According to DFT (PBEsol), a (100)-oriented Pt₄Ge₂SiB surface (P2₁) has an electron work function of 4.79 eV. At the DFT (r2SCAN) level, a (0001)-oriented Ti₂TaAu₂N₂ surface (P6₃/mmc) shows a surface energy γ of 0.99 J m-2. At the DFT (r2SCAN) level, PdBi (P6₃/mmc) shows a modulus of rigidity of 26 GPa and an E-modulus of 72 GPa. According to hybrid DFT (HSE06), ordered Ba₀.₅Ca₀.₅Te (R3̄m) has a calculated lowest direct bandgap of 2.81 eV and a calculated Eg (with SOC) of 1.83 eV. At the DFT (r2SCAN) level, SrLa₈Zr₇N₁₆ (P1) shows a B0 of 175 GPa. At the DFT (r2SCAN) level, CuSe (Cmcm) shows a density of 6.03 g/cm3, an energy relative to the most stable decomposition products of 18 meV/atom, an atomization energy per atom of 3.40 eV/atom and a DOS(EF) of 0.30 per eV per atom. Experiment gives CuSe (P63/mmc) a cohesive energy of 603 kJ/mol, or 3.12 eV per atom (heats of formation). Experiment gives CuSe (klockmannite, P63/mmc) a density of 6.122 g/cm³ (298 K, X-ray density). According to r2SCAN+U+rVV10, (H3O)PbFe5(HSO4)6(SO4)6 (P1) has a modulus of rigidity of 19 GPa and an E-modulus of 45 GPa. At the HSE06, as a correction to r2SCAN level, the (010) surface of Na2CaTeBr2 (Ibam) (against: InP) (remark: from the mean of two faces 0.6 eV apart) shows an IP_HSE06 of 5.13 eV and an electron affinity χ calculated with HSE06 of 1.69 eV. According to DFT (r2SCAN), Co₃AlSi₅ (Imm2) has a V/N of 12.9 Å3/atom. According to rev-vdW-DF2, MgAl2Se4 (R-3m) has an E_f of -0.98 eV/atom. At the DFT (r2SCAN) level, Pb₃ZnNb₂O₉ (Cm) shows a density of 8.25 g/cm3, an energy relative to the most stable decomposition products of 32 meV/atom and an atomization energy per atom of 5.31 eV/atom. According to DFT (r2SCAN), Ba₁₂Ru₃O₁₇ (Immm) has a magnetic moment per atom of 0.00 μB/atom.